Simulation summary

Formula, Symmetry, System, Method, Remark, Result
HfAuZn2 intermetallic, "Immm, No. 71", -, GGA-PBEsol, -, lattice parameter a 4.487 angstrom; b-axis lattice constant 4.486 angstrom; cell parameter along the c axis 6.333 angstrom; theoretical density 13.19 g/cm^3; average nearest-neighbor distance ⟨dNN⟩ 2.745 angstrom; mean separation ⟨d⟩ between gold and its 8 closest neighbors 2.746 angstrom
CsCl-type RhIn, Pm-3m, -, GGA-PBEsol, "doubtful: the average over energy may be far from the value at the Fermi level itself, and can even change the other way", DOS within ~0.2 eV of EF 0.611 states/eV per atom
SrAuZn2Sn intermetallic, "I4mm, No. 107", -, SevenNet-l3i5 (machine-learned potential), -, average volume per atom 23.7 Å^3/atom
CaBiO3, R3, -, r2SCAN+D3(BJ)-ATM, -, formation energy per atom -2.06 eV atom⁻¹
MoAl2 intermetallic, "Cmcm, No. 63", -, r2SCAN meta-GGA, doubtful, electron-phonon mass enhancement parameter λ 0.171; electronic mean free path ℓ at 300 K 11.35 nm
AgNaY2Sr2Se6, "Amm2, No. 38", -, r2SCAN meta-GGA, -, conduction-band effective mass 0.61 m0
TaPt2 intermetallic, "Cmcm, No. 63", uniaxial [100] strain of -0.75%, r2SCAN meta-GGA, -, calculated bandgap energy 0.00 eV
Sr2CN2F2, P-3m1, +0.5% uniaxial strain along [1-100], r2SCAN meta-GGA, without LO-TO splitting, highest-frequency Γ mode without LO–TO splitting 2119 1/cm
Y2ScPt6Pd3 intermetallic, "C2/m, No. 12", (010) plane strained biaxially by -0.75%, SOGGA11, -, DOS within ~0.4 eV of EF 0.695 states/eV per atom; strain-induced change in total energy 1.839 meV/atom; ⟨σ∥⟩ (tension positive) -2.181 GPa
AsSe2S3F, "P1, No. 1", -, r2SCAN+D3(BJ), doubtful, "orientationally averaged electronic relative permittivity εr,∞ 5.721; mean long-wavelength refractive index 2.392"
Li2MgGeTe4, I-4, +1% biaxial strain in the (001) plane, GGA-PBEsol, without LO-TO splitting, highest-frequency Γ mode without LO–TO splitting 340 1/cm
sodium rhodium boride (NaRh3B), "P6/mmm, No. 191", -, mBEEF, doubtful, DOS within ~0.2 eV of EF 0.859 states/eV per atom
In3Ga2Al2P7, I-4m2, -, GGA-PBEsol, doubtful, static εr 12.7
WPt2 intermetallic, "I4/mmm, No. 139", -, PET-MAD-S 1.6 (machine-learned potential), -, average volume per atom 15.5 Å^3/atom
vanadium aluminum carbide (VAlC2), "P3m1, No. 156", -, HSE06 hybrid DFT, doubtful: it relaxed to a cell whose proportions differ from the given one's by over 8%, average volume per atom 11.4 Å^3/atom
Ba2PI, "R-3m, No. 166", -, GGA-PBEsol, -, lowest ω_opt(Γ) (< 0 if imaginary) 57.51 1/cm; Tr(κL)/3 at 300 K 1.627 W/(m·K); lattice contribution to the thermal conductivity normal to the c axis at 300 K 1.843 W/(m·K); lattice thermal conductivity κL along c at 300 K 1.194 W/(m·K); average κL at 300 K (isotopically pure) 1.629 W/(m·K)
ordered Sc0.5In0.5N, "I41/amd, No. 141", -, PET-OMAD-S (machine-learned potential), -, bulk modulus K 179 GPa
potassium palladium oxide (K2PdO3), "C2/m, No. 12", -, GGA-PBEsol, -, bulk modulus K 88 GPa
yttrium rhodium telluride (YRhTe), "F-43m, No. 216", -, DFT-LDA, -, lowest ω_opt(Γ) (< 0 if imaginary) 150.6 1/cm
CaAg4Zn2, I4/mmm, -, r2SCAN meta-GGA, -, ρph(300 K) in the ab plane 12.73 μΩ-cm; phonon-limited electrical resistivity ρc at 300 K 10.85 μΩ-cm; electron-phonon mass enhancement parameter λ 0.382; electronic mean free path ℓ at 300 K 10.98 nm
FePtCoNi5, P4/mmm, -, GGA-PBEsol, -, transverse sound velocity vt of the polycrystalline aggregate 3.095 km s⁻¹; θD from the mean sound velocity 460.3 K
SrPdGe3, I4mm, at 5 GPa, SevenNet-0 (machine-learned potential), without LO-TO splitting, highest-frequency Γ mode without LO–TO splitting 216 1/cm
SnCsFBr2, "P21/m, No. 11", -, PBEsol+D3(BJ), -, average volume per atom 28.7 Å^3/atom
Zn2HgBeMg2Te6, "C2, No. 5", -, r2SCAN meta-GGA, -, average volume per atom 30.2 Å^3/atom